Calculated properties

compound	system	method	remark	result
Si-C cleavage by OH⁻(aq) in Si(CH$_2$SiH$_3$)$_2$F-CH$_2$SiH$_3$ (cluster model for SiC or SiCO)	3 additional explicit water molecules, 1 M etchant, associative mechanism	r2SCAN-D4/SMD//B3LYP-D4	this method missed its lab check	Gibbs free energy barrier at 25 °C (largest rise from the reactants or any preceding minimum) 102.4 kJ mol⁻¹; common logarithm of the transition-state theory (TST) rate per bond per second in 1 molar etchant at 25 °C -5.1
Sr$_3$Ti$_2$O$_7$ in the Ruddlesden-Popper structure with potassium on strontium sites and tantalum on titanium sites (2 K and 2 Ta in 2 formula units)	most stable of the configurations tested, unstressed, C2 space group	r2SCAN+rVV10	not checked against measurements	effective CN of Sr atoms 9.4; largest strontium shift from the ideal position 0.14 Å; mean bond distance around Ta 1.977 Å; shortest Ta–X bond (X = any bonded atom) 1.891 Å; effective CN of Ta atoms 5.8; largest tantalum shift from the ideal position 0.13 Å